Calculated properties

aqueous [Fe(H3SiO4)2(H2O)4], octahedral, quintet, ligand bound by 2 O, protonated at O ×6; ligand, in any protonation state: silicate | ωB97M-V/SMD//B3LYP-D4 with no outer waters | IAO partial charge of Fe 1.41 e | average IAO charge per H₃SiO₄ ligand -0.83 e | average IAO charge per water ligand 0.06 e | most positive IAO partial charge among the hydrogen atoms 0.430 e | Fe spin population 3.77